Simulation summary

PET-OMAD-S (machine-learned potential) run on ZrHfAg (space group P4/nmm) finished: lowest optical phonon at the zone centre (negative if imaginary) = 58.29 cm⁻¹
PET-OMat-S (machine-learned potential) run on CsInW2O8 (space group P-3m1) finished: volume = 22.1 Å³/atom